Calculated properties

Ru thermal ALD on Ru(10-15) with Ru(chd)(CO)3 as the precursor and O2 as the co-reactant, doses: 10 Pa for 2 s then 100 Pa for 10 s, with 5 s purges, chd: 1,3-cyclohexadiene
functional: a mean-field microkinetic model on rev-vdW-DF2 (worse than guessing on published processes)
remark: this model missed its lab check; every site acts as a step edge in the model; the precursor already loosens a ligand as it lands; the model has no sink for the precursor's carbon, so any that stays limits growth; saturation is unsure, as dense layers rebuild the surface; by-products leave only because the model's crowding weakens their binding; unlimited, CVD-like growth from an endless supply of gas, with solid C favoured
net growth per cycle (GPC) of Ru at 200 °C: 250 atoms/nm²
net growth per cycle (GPC) of Ru at 300 °C: 1900 atoms/nm²
net growth per cycle (GPC) of Ru at 400 °C: 3800 atoms/nm²